{"compound": "TiVMo2S8", "space_group": "P-1, #2", "method": "rVV10", "near-Fermi-level density of states (DOS, window half-width ≈ 0.4 eV) [states/eV per atom]": 0.597, "spin polarization P close to the Fermi level [%]": 4.41, "maximum site-projected spin moment [Bohr magnetons]": 0.609}